First-principles data

We ran vdW-DF2 on C$_{3}$GeSi$_{7}$Sn (Cm) (remark: doubtful: it includes the strain energy of another functional's geometry) and found that its energy of mixing from Ge2Si7C3 and Sn2Si7C3 in the Cm structure is 52.51 meV/atom.